First-principles data

Q: What does HSE06 give for K3Ag2AuAs2 (C2/m)?
A: The mean separation ⟨d⟩ between gold and its 2 closest neighbors is 2.509 Å and the mean separation ⟨d⟩ between silver and its 2 closest neighbors is 2.555 Å.